{"compound": "KTlOsCl6", "space_group": "C2, No. 5", "method": "HSE06", "theoretical band gap [eV]": 1.58}
{"compound": "Y2ZnSe", "space_group": "Cmcm, No. 63", "method": "r2SCAN", "minimum Zn–Zn interatomic distance [angstrom]": 2.71, "distance between the nearest yttrium and selenium atoms [angstrom]": 2.86}
{"compound": "Co2MnSe4", "space_group": "Fd-3m", "method": "r2SCAN", "distance between the nearest cobalt and selenium atoms [angstrom]": 2.40, "distance between the nearest manganese and selenium atoms [angstrom]": 2.47}
{"compound": "NaBaCuO2", "space_group": "P2/c", "method": "r2SCAN + spin-orbit coupling", "r2SCAN gap with SOC [eV]": 2.61}
{"compound": "SbBO3", "space_group": "C2/c, No. 15", "method": "r2SCAN+rVV10", "energy separation between the two highest valence bands [eV]": 0.00}
{"compound": "Eu3S2F4", "space_group": "I4/mmm, No. 139", "method": "r2SCAN", "main component V_zz of the EFG tensor at S [×10²¹ V/m²]": -1.58, "S quadrupolar asymmetry parameter η_Q": 0.00, "abs(C_Q) for S [MHz]": 2.66, "highest S NQR frequency [MHz]": 1.33, "main component V_zz of the EFG tensor at F [×10²¹ V/m²]": -0.42, "F quadrupolar asymmetry parameter η_Q": 0.63}
{"compound": "Na2ZnGaF8", "space_group": "Cmmm, No. 65", "method": "r2SCAN shifted to the HSE06 gap", "refractive index n along [100] at λ = 589 nm": 2.04, "refractive index n_b at 589 nm": 1.49, "refractive index along the c axis at 589 nm": 1.94}
{"compound": "Ca5NbN5", "space_group": "Cm, No. 8", "method": "r2SCAN", "Bader volume averaged over Ca sites [Å^3]": 13.5, "Bader volume averaged over Nb sites [Å^3]": 12.6, "Bader volume averaged over N sites [Å^3]": 19.9}